Computed values

compound  space group  system  theory  calculated band gap [eV]
KMgAsCl6  P312  on the lattice of KMgSbCl6  LMBJ  4.15
ZrTiCSe  R3m  -  LDA (VWN)  0.00